First-principles data

Formula  Symmetry  Theory  Remark  Result
CuAl (001) deposited on Bi₂Te₃ (0001)  -  r2SCAN+rVV10  this method failed a lab check: work of separation  work of separation (WoS) 0.981 J/m^2
Sc₆SiS₄  Cmcm  r²SCAN  the crystal is unstable  −ΔE for reaction with Mg(s) 0.42 eV per Mg atom